Calculations on an F atom (in C2F3O2; bonded to C; one of 3 alike) of reacted CF3COOH (split into C2F3O2 (on Hf) and H (on O)) on amorphous HfO2 with 6.7 OH per nm² (coverage 0.84 per nm²) with HSE06 ΔSCF on r2SCAN+rVV10 geometries (remark: its lab check passed, but had no case like this; one small patch, and a learned potential made the glass; other products may be lower) yield an E_B(F 1s) (adsorbate-free surface E_vac = 0, calibrated to one experimental line) of 693.27 eV.